First-principles data

Sr2Ir4AlSi3 [P-4m2, no. 115] | r²SCAN (remark: metallic, and in good metals electrons carry most of the heat) | K/μ 2.27 | longitudinal speed of sound 4.85 km/s | v_t 2.56 km/s | average elastic wave velocity v_m 2.86 km/s | Θ_D 326 K | minimum lattice thermal conductivity 0.81 W m⁻¹ K⁻¹
Ba2LaCu5S6 [C2/m, no. 12] | r²SCAN | K/μ 1.88 | longitudinal speed of sound 4.32 km/s | v_t 2.41 km/s | average elastic wave velocity v_m 2.69 km/s | Θ_D 291 K | minimum lattice thermal conductivity 0.67 W m⁻¹ K⁻¹
HfRuPt2 [P4/mmm, no. 123] | r²SCAN (remark: metallic, and in good metals electrons carry most of the heat) | K/μ 1.80 | longitudinal speed of sound 5.01 km/s | v_t 2.83 km/s | average elastic wave velocity v_m 3.15 km/s | Θ_D 375 K | minimum lattice thermal conductivity 0.95 W m⁻¹ K⁻¹
Zr3Fe2Si4 [C2/m] | r²SCAN (remark: metallic, and in good metals electrons carry most of the heat) | K/μ 1.55 | longitudinal speed of sound 6.80 km/s | v_t 4.01 km/s | average elastic wave velocity v_m 4.44 km/s | Θ_D 529 K | minimum lattice thermal conductivity 1.3 W m⁻¹ K⁻¹
NaBO2 (sodium metaborate) [R-3c, no. 167] | r²SCAN | K/μ 2.36 | longitudinal speed of sound 5.75 km/s | v_t 2.99 km/s | average elastic wave velocity v_m 3.35 km/s | Θ_D 452 K | minimum lattice thermal conductivity 1.3 W m⁻¹ K⁻¹
TbH2 [Fm-3m] | r²SCAN (remark: metallic, and in good metals electrons carry most of the heat) | K/μ 1.53 | longitudinal speed of sound 4.66 km/s | v_t 2.76 km/s | average elastic wave velocity v_m 3.05 km/s | Θ_D 398 K | minimum lattice thermal conductivity 1.1 W m⁻¹ K⁻¹
ScMgSn2 [I4/mmm, no. 139] | r²SCAN (remark: metallic, and in good metals electrons carry most of the heat) | K/μ 2.27 | longitudinal speed of sound 4.23 km/s | v_t 2.23 km/s | average elastic wave velocity v_m 2.49 km/s | Θ_D 262 K | minimum lattice thermal conductivity 0.60 W m⁻¹ K⁻¹
LaY5Mg6 [Cmmm, no. 65] | r²SCAN (remark: metallic, and in good metals electrons carry most of the heat) | K/μ 1.83 | longitudinal speed of sound 4.43 km/s | v_t 2.49 km/s | average elastic wave velocity v_m 2.77 km/s | Θ_D 271 K | minimum lattice thermal conductivity 0.56 W m⁻¹ K⁻¹
Sr3ScIn4 [P4/mmm] | r²SCAN (remark: metallic, and in good metals electrons carry most of the heat) | K/μ 1.75 | longitudinal speed of sound 3.55 km/s | v_t 2.02 km/s | average elastic wave velocity v_m 2.25 km/s | Θ_D 215 K | minimum lattice thermal conductivity 0.44 W m⁻¹ K⁻¹
Ca2ZnN [Cmcm, no. 63] | r²SCAN (remark: metallic, and in good metals electrons carry most of the heat) | K/μ 2.53 | longitudinal speed of sound 4.69 km/s | v_t 2.38 km/s | average elastic wave velocity v_m 2.67 km/s | Θ_D 291 K | minimum lattice thermal conductivity 0.71 W m⁻¹ K⁻¹
Ca2LaInSe4 [P2/m, no. 10] | r²SCAN+rVV10 | K/μ 1.99 | longitudinal speed of sound 4.10 km/s | v_t 2.25 km/s | average elastic wave velocity v_m 2.51 km/s | Θ_D 245 K | minimum lattice thermal conductivity 0.52 W m⁻¹ K⁻¹
La2Rh3PtP4 [P-4m2, no. 115] | r²SCAN (remark: metallic, and in good metals electrons carry most of the heat) | K/μ 2.47 | longitudinal speed of sound 5.28 km/s | v_t 2.71 km/s | average elastic wave velocity v_m 3.03 km/s | Θ_D 350 K | minimum lattice thermal conductivity 0.89 W m⁻¹ K⁻¹
GaIrO4 [I41md] | r²SCAN | K/μ 2.28 | longitudinal speed of sound 6.61 km/s | v_t 3.48 km/s | average elastic wave velocity v_m 3.89 km/s | Θ_D 532 K | minimum lattice thermal conductivity 1.6 W m⁻¹ K⁻¹
Mg2Mn3O8 [P6_3mc, no. 186] | r²SCAN+U | K/μ 2.13 | longitudinal speed of sound 7.74 km/s | v_t 4.16 km/s | average elastic wave velocity v_m 4.64 km/s | Θ_D 637 K | minimum lattice thermal conductivity 1.9 W m⁻¹ K⁻¹
Sr4Pt2Al3 [C2/m, no. 12] | r²SCAN (remark: metallic, and in good metals electrons carry most of the heat) | K/μ 1.85 | longitudinal speed of sound 3.48 km/s | v_t 1.95 km/s | average elastic wave velocity v_m 2.17 km/s | Θ_D 214 K | minimum lattice thermal conductivity 0.45 W m⁻¹ K⁻¹
Dy3PbC [Pm-3m, no. 221] | r²SCAN (remark: metallic, and in good metals electrons carry most of the heat) | K/μ 1.33 | longitudinal speed of sound 4.13 km/s | v_t 2.53 km/s | average elastic wave velocity v_m 2.80 km/s | Θ_D 291 K | minimum lattice thermal conductivity 0.63 W m⁻¹ K⁻¹